Relaxed structures from a DFT study of the aqueous cleavage of the Al-O bond of [AlF2(H2O)3-OH2]⁺ by water; 3 further explicit waters, water exchange

They can include metastable forms and fragments. Learned potentials proposed many of the starting structures.

The reactants' complex (1 Al, 2 F, 16 H and 8 O atoms, charge +1, singlet), relaxed in B3LYP-D4 in a continuum of water:
27
pbc="F F F"
O -1.282 2.016 -0.349
Al 0.38 1.341 0.406
O 1.996 0.647 1.234
O -1.89 -1.875 -0.071
F 1.262 2.706 -0.231
F -0.515 0.019 1.144
O 0.702 0.316 -1.214
O 0.047 2.4 2.053
O 0.606 -2.324 -1.027
O 2.241 -1.962 1.164
O -2.902 0.274 -1.47
H -0.343 -2.405 -0.763
H -1.197 2.792 -0.924
H 2.14 -0.353 1.216
H 2.827 1.061 0.952
H -1.446 -1.227 0.528
H -2.426 -2.45 0.496
H 0.716 -0.686 -1.204
H 1.438 0.611 -1.773
H 0.051 3.368 1.967
H -0.73 2.172 2.589
H 0.731 -2.883 -1.809
H -1.902 1.368 -0.813
H 3.144 -2.279 1.006
H 1.726 -2.223 0.364
H -2.731 0.16 -2.418
H -2.643 -0.584 -1.054
